Calculations on the reaction O-[C8H11O2Si]* + Ru(EtCp)2 → O-Ru(EtCp)* + [C8H11O2Si]EtCp (Ru(EtCp)2 = bis(ethylcyclopentadienyl)ruthenium) at a full inhibitor layer of trimethoxy(phenyl)silane (bound by SiPh(OMe)3 + H* → SiC8H11O2* + CH4O; 2.1 per nm²), less one molecule per cell, on amorphous SiO2 with 4.1 OH/nm² (10 Pa gas pressure, 1.45 nm² cell) with transition-state theory on HSE06-D3(BJ)//r2SCAN+rVV10 (remark: not checked against measurements; a higher saddle may lie on the way; from a constrained structure, not a true saddle; one patch of a glass that a learned potential made; the reference layer relaxed to a lower form; the slab has a lower form; with estimated vibrations) yield a log10 of the forward rate constant from the adsorbed state (s⁻¹) at 250 °C of -35.4.